vacant O site near the boundary between non-crystalline ZrO2 and non-crystalline Al2O3, 1.9 angstroms inside the Al2O3 (amorphous) from interface 1 by TASK (remark: one site in one model; a metastable level in HSE06; includes a wider rearrangement of the stack; the same calculation in HSE06 missed its lab check) → (+1/0) charge transition level above the VBM of amorphous ZrO2 3.31 eV